Calculated properties

Within HSE06 ΔSCF on r²SCAN+rVV10 geometries, a Zr atom (in C6H18N3Zr; bonded to 3 N, and to 3 O of the surface) of the adsorbed product of the step O-H* + Zr(NMe2)4 → O-Zr(NMe2)3* + HNMe2 on hydroxylated monoclinic ZrO2(001), with 7.5 bridging OH per nm² (coverage 0.93 per nm²) (remark: its lab check passed, but had no case like this; its calibration, in a metal, may not carry over; the product may have lower forms; less sure for a transition metal in a compound) is found to have a Zr 3d5/2 core-level binding energy (CLBE, from the surface's pre-adsorption vacuum level, aligned to one measured peak) of 185.65 eV.